* GaIn3S3Te in No. 6: MACE-MPA-0+D3(BJ) (machine-learned potential) (remark: doubtful: it relaxed to a cell whose proportions differ from the given one's by over 8%) shear modulus (Hill average) 14.52 GPa, Young's modulus (Hill average) 37.88 GPa, Poisson's ratio (Hill average) 0.305
* CHf2Zn in No. 166: PET-MAD-S 1.6 (machine-learned potential) shear modulus (Hill average) 89.20 GPa, Young's modulus (Hill average) 214.2 GPa, elastic constant C11 284.6 GPa, elastic constant C12 49.21 GPa, elastic constant C13 56.64 GPa, elastic constant C33 193.6 GPa
* AcIO2Sr in No. 107: HSE06 shear modulus (Hill average) 14.60 GPa, Young's modulus (Hill average) 38.17 GPa, elastic constant C11 90.74 GPa, elastic constant C12 23.63 GPa, elastic constant C13 14.13 GPa, elastic constant C33 39.16 GPa
* Ge2SeSn2Te3 in No. 8: PBEsol shear modulus (Hill average) 25.46 GPa, Young's modulus (Hill average) 63.47 GPa, Poisson's ratio (Hill average) 0.247
* CoFeMn10Ni8 in No. 87: PET-OMat-S (machine-learned potential) shear modulus (Hill average) 59.04 GPa, Young's modulus (Hill average) 157.4 GPa, highest zone-centre vibration of the computed cell 267.4 cm⁻¹, energy of mixing from Mn5FeNi4 and Mn5CoNi4 in the P4/m structure 0.938 meV/atom, Poisson's ratio (Hill average) 0.333, longitudinal speed of sound in a polycrystal 5.527 km/s
* CoCu2Ni in No. 10: MACE-MPA-0 (machine-learned potential) shear modulus (Hill average) 77.21 GPa, Young's modulus (Hill average) 201.2 GPa, Poisson's ratio (Hill average) 0.303
* AsRhZr in No. 216: r2SCAN shear modulus (Hill average) 63.42 GPa, Young's modulus (Hill average) 168.1 GPa, elastic constant C11 226.9 GPa, elastic constant C12 127.0 GPa, elastic constant C44 74.38 GPa, Poisson's ratio (Hill average) 0.325
* Co2Hf2Ir in No. 127: PET-OMat-S (machine-learned potential) shear modulus (Hill average) 57.11 GPa, Young's modulus (Hill average) 155.3 GPa, elastic constant C11 264.4 GPa, elastic constant C12 169.1 GPa, elastic constant C13 148.1 GPa, elastic constant C33 216.6 GPa
* Co2Ni3Pt2 in No. 139: PET-OMat-S (machine-learned potential) shear modulus (Hill average) 83.03 GPa, Young's modulus (Hill average) 220.1 GPa, elastic constant C11 368.6 GPa, elastic constant C12 114.4 GPa, elastic constant C13 173.2 GPa, elastic constant C33 246.0 GPa
* AuInNiSn in No. 12: MACE-MPA-0 (machine-learned potential) shear modulus (Hill average) 30.73 GPa, Young's modulus (Hill average) 82.12 GPa, Poisson's ratio (Hill average) 0.336, longitudinal speed of sound in a polycrystal 3.531 km/s, transverse speed of sound in a polycrystal 1.754 km/s, elastic Debye temperature 214.7 K
* CoGaLiTa in No. 216: MACE-MPA-0 (machine-learned potential) shear modulus (Hill average) 93.42 GPa, Young's modulus (Hill average) 238.1 GPa, elastic constant C11 263.8 GPa, elastic constant C12 132.1 GPa, elastic constant C44 118.1 GPa, Poisson's ratio (Hill average) 0.275
* Ca2ClH3 in No. 164: PET-OMat-S (machine-learned potential) shear modulus (Hill average) 20.48 GPa, Young's modulus (Hill average) 53.06 GPa, Poisson's ratio (Hill average) 0.296, longitudinal speed of sound in a polycrystal 5.530 km/s, transverse speed of sound in a polycrystal 2.979 km/s, elastic Debye temperature 408.6 K
* MgS in F-43m: HSE06 shear modulus (Hill average) 21.32 GPa, Young's modulus (Hill average) 57.53 GPa, elastic constant C44 31.97 GPa, Poisson's ratio (Hill average) 0.349, longitudinal speed of sound in a polycrystal 6.671 km/s, transverse speed of sound in a polycrystal 3.213 km/s
* Zn2CdHgTeSe3 in Cm: Stillinger-Weber (force field) shear modulus (Hill average) 26.67 GPa, Young's modulus (Hill average) 69.64 GPa, highest zone-centre vibration of the computed cell 305.1 cm⁻¹, energy of mixing from Zn2CdHgSe4 and Zn2CdHgTe4 in the I-42m structure 9.656 meV/atom, Poisson's ratio (Hill average) 0.305, longitudinal speed of sound in a polycrystal 3.890 km/s
* GaAl2As3 in Pm: GFN1-xTB (tight binding) shear modulus (Hill average) 28.45 GPa, Young's modulus (Hill average) 74.23 GPa, Poisson's ratio (Hill average) 0.305, Vickers hardness (empirical estimate) 4.296 GPa
* Mg4SiGeO8 in P3m1: PBEsol0 shear modulus (Hill average) 70.72 GPa, Young's modulus (Hill average) 178.6 GPa, highest zone-centre vibration of the computed cell 971.7 cm⁻¹, energy of mixing from Mg2SiO4 and Mg2GeO4 in the P-3m1 structure 0.973 meV/atom, Poisson's ratio (Hill average) 0.263, longitudinal speed of sound in a polycrystal 7.724 km/s